{"formula": "loss of one F atom from adsorbed BF3 to the Mo(321) surface, leaving BF2* and F*", "xc": "rev-vdW-DF2", "remark": "not checked against measurements", "ΔE of reaction with adsorbates at infinite separation [eV]": -0.55}
{"formula": "a-GaZnO (Ga:Zn = 2:1)", "case": "Zn atom (neighbours O at 1.88, 1.92, 2.00 and 2.12 Å; nearest metal Ga at 2.81 Å; 7.08 Å from the defect) at an O vacancy holding one H (charge 0; as H on metal; the missing O was bonded to 2 Ga and 1 Zn; nearest metals Zn at 1.8 Å, Ga at 1.8 Å, Ga at 2.4 Å, Ga at 3.0 Å and Ga at 3.3 Å)", "xc": "LAK on r2SCAN geometries", "remark": "a learned potential made the glass; this form is never the stable one in HSE06", "l = 0 component of the spin population in the atom's PAW augmentation sphere [electrons]": 0.004, "on-site p spin magnetisation within the PAW radius [electrons]": 0.003, "d-orbital spin population in the atom's PAW sphere [electrons]": 0.001}
{"formula": "clean tungsten (110) surface", "case": "reaction SiH2(NEt2)2 → SiH(NEt2)2* + H* (SiH2(NEt2)2 = bis(diethylamino)silane) at a full inhibitor layer of butanethiol (bound by BuSH → C4H9* + S* + ½ H2; 2.7 per nm²), less one molecule per cell,, 1.48 nm² cell, gas at 10 Pa", "xc": "transition-state theory on r2SCAN+rVV10", "remark": "not checked against measurements; an unconfirmed saddle; assumes that the H is carried off; with estimated vibrations", "common logarithm of the net per-site reaction rate in s⁻¹ at 150 °C, competition from other reactions ignored": 4.3, "common logarithm of the net per-site reaction rate in s⁻¹ at 250 °C, competition from other reactions ignored": 4.2, "common logarithm of the net per-site reaction rate in s⁻¹ at 350 °C, competition from other reactions ignored": 4.2}
{"formula": "gas-phase reaction PH2(OtBu) → PH2(OH) + Me2C=CH2", "xc": "ωB97M(2)//PBE0-D3(BJ)", "remark": "not checked against measurements", "enthalpy of activation at 298 K (one step) [kJ/mol]": 227.8}
{"formula": "amorphous HfO2 with 6.7 OH per 100 Å² of surface", "case": "reaction O-H* + Ru(EtCp)(dmpd) → O-Ru(EtCp)* + Hdmpd (Ru(EtCp)(dmpd) = (2,4-dimethylpentadienyl)(ethylcyclopentadienyl)ruthenium), 1.19 nm² cell", "xc": "ωB97M-V//r2SCAN+rVV10", "remark": "not checked against measurements; one patch of a glass that a learned potential made", "ΔE_rxn (separated reactants → adsorbed products) [eV]": -0.66, "reaction energy from the separated reactants to the separated products [eV]": 0.34, "E_des of the gaseous product [eV]": 1.00}
{"formula": "conversion of the ring species cyclo[CH2CH2CH2CH2CH2]* to cyclo[CH2CH2CH2CH2CH]* with release of H* onto Ir(111)", "xc": "RPBE//rev-vdW-DF2", "remark": "the reactant is unbound in this method, so this means little", "activation barrier relative to the adsorbed reactant [eV]": 0.78}
{"formula": "N_1 on Al(111)", "xc": "transition-state theory on PBEsol with r2SCAN+rVV10's prefactor", "remark": "the same calculation in r2SCAN+rVV10 missed its lab check on barriers", "k_hop per path along the easiest direction (T = 25 °C) [s⁻¹]": 9.4, "k_hop per path along the easiest direction (T = 100 °C) [s⁻¹]": 2700, "k_hop per path along the easiest direction (T = 250 °C) [s⁻¹]": 1.7e+06, "k_hop per path along the easiest direction (T = 400 °C) [s⁻¹]": 6.3e+07}
{"formula": "one Cs atom on free-standing monolayer 1H-TaS2 with one Ta vacancy", "xc": "RPBE on rev-vdW-DF2 geometries", "remark": "the same calculation in r2SCAN+rVV10 missed its lab check", "maximum binding energy over all sites, relative to the free atom (positive = bound) [eV]": 3.29, "transition-state energy relative to the isolated atom, for passage through the sheet [eV]": 2.05, "ΔE_min (ref. adatom on pristine sheet) [eV]": -0.16, "ΔETS for passing through the sheet (ref. adatom on pristine sheet) [eV]": 5.18}
{"formula": "surface step Mo(CO)(ads) → Mo(ads) + CO(ads) on Mo5Si3(110) with Si termination", "xc": "RPBE//rev-vdW-DF2", "remark": "this method puts whole depositions too far uphill", "ΔE of reaction with adsorbates at infinite separation [eV]": 0.61}
{"formula": "gaseous Ru(NH3)", "case": "name: ammineruthenium", "xc": "ωB97M-V//ωB97X-D3(BJ)", "remark": "a ground state's spin is unsure", "Ru 5s character of the orbital vacated on vertical ionization [%]": 85, "share of the vertical-ionization hole orbital not accounted for by the isolated atoms' occupied shells [%]": 5, "r_rms of the orbital vacated on vertical ionisation [Å]": 2.1}
{"formula": "the gas-phase dissociation RuO3F⁻ → RuO2F⁻ + O", "xc": "ωB97M-V//ωB97X-D3(BJ)", "remark": "not checked against measurements; unsure, as CCSD(T) disagrees", "ΔE of dissociation at 0 K [eV]": 3.36}
{"formula": "reaction CCCC* → 2 C2* on Si-terminated C54-TiSi2(111)", "xc": "RPBE//rev-vdW-DF2", "remark": "the surface itself rearranges", "activation barrier relative to the adsorbed reactant [eV]": 1.16}